orthorhombic MgV2O5 (#63) by GGA-PBEsol => formation energy -2.48 eV/atom
monoclinic LiH3S2 (#12) by RPA@r2SCAN => formation energy -0.53 eV/atom